Calculated properties

## CsKPt3Se4 (Cmme)
hybrid DFT (HSE06) results
theoretical least direct gap: 2.09 eV

## orthorhombic O4SbYb (Cmmm)
hybrid DFT (HSE06) results
energy of formation: -2.24 eV per atom

## monoclinic AgPSe3 (C2/m)
r²SCAN+rVV10 results
density: 5.31 g/cm³
energy above competing phases: 15 meV/atom
cohesive energy: 3.06 eV/atom

## trigonal Ba5O14V5 (P-3m1)
r²SCAN+U results
remark: the magnetic order is undecided
largest atomic moment: 1.81 μB
magnetisation: 0.23 T

## CrSCl (F-43m)
r²SCAN+rVV10 results
largest atomic moment: 2.79 μB
magnetisation: 0.00 T
lead of parallel spins over the best other order: -3 meV per magnetic atom

## hexagonal GeNi2Sr (P6_3/mmc)
DFT (r2SCAN) results
density: 6.06 g/cm³
energy above competing phases: 2 meV/atom
cohesive energy: 4.16 eV/atom
states at Fermi level: 0.55 per eV per atom

## BaSr2Sb2 (P-3m1)
DFT (PBE) results
theoretical least direct gap: 1.48 eV

## monoclinic FeH2MnO4 (Cc)
r²SCAN+U results
net moment: 0.00 μB per atom

## monoclinic FNTa (C2/m)
DFT (r2SCAN) results
energy of formation: -2.12 eV per atom

## tetragonal Cr2OS2 (P4/mmm)
DFT (PBE) results
net moment: 0.00 μB per atom

## Cs3AsO4 (Pmmn)
DFT (PBE) results
energy of formation: -1.66 eV per atom
lab value: Cs3AsO4 (phase not stated): formation enthalpy -1668.5 kJ/mol, or -2.1616 eV/atom (298.15 K)

## hexagonal Ir6La5Ni24Rh2 (P6/mmm)
DFT (r2SCAN) results
density: 10.95 g/cm³
energy above competing phases: 34 meV/atom
cohesive energy: 5.26 eV/atom
states at Fermi level: 0.98 per eV per atom